Calculated properties

Crystal & Case & Theory & Remark & Result \\
\hline
OH-terminated α-cristobalite SiO$_{2}$(101) with 4.9 OH nm⁻² as single silanols & reaction O-Ge(OMe)3* + H2O → O-Ge(OH)(OMe)2* + MeOH (co-reactant's ligand exchange; following O-H* + Ge(OMe)4 → O-Ge(OMe)3* + MeOH; the grafted Ge is bonded to one O of the surface), in-plane supercell area of 1.63 nm² & r2SCAN+rVV10 & this method missed its lab check on barriers; a higher saddle may lie on the way & energy barrier relative to the adsorbed reactants 0.75 eV; TS energy relative to isolated reactants -0.02 eV; back-reaction barrier from the surface-bound products 0.65 eV; overall E$_{a}$ (max. rise from any state to a later state, incl. desorption) 0.91 eV \\
β-Si$_{3}$N$_{4}$(0001) functionalized with 6.0 NH$_{2}$ and 6.0 NH per square nanometer & reaction N-InMe2* + N2H4 → N-InMe(NHNH2)* + CH4 (co-reactant's ligand exchange; following N-H* + InMe3 → N-InMe2* + CH4; the grafted In is bonded to one N and two NH2 of the surface), in-plane supercell area of 1.50 nm² & rev-vdW-DF2//r2SCAN+rVV10 & r2SCAN+rVV10 missed its lab check on barriers; other bonds change too & energy barrier relative to the adsorbed reactants 1.51 eV \\
H-terminated Si(100)-(2×1) (one H per dimer atom) & etch step (*Si)2SiI2 → the surface without it + SiI2(g) (SiI2 leaving; once the site has reacted with 1 HI), simulation cell of 1.18 nm² & r2SCAN+rVV10 & this method missed its lab check on barriers; no saddle was found & forward barrier height ΔE‡ 3.14 eV \\